[HSE12s] Ti5Ru3 [Im-3m, No. 229]: net spin moment = 0.4 μ_B/atom
[PBE] Ti3V3Ge5 [C2/m, No. 12]: net spin moment = 0.0 μ_B/atom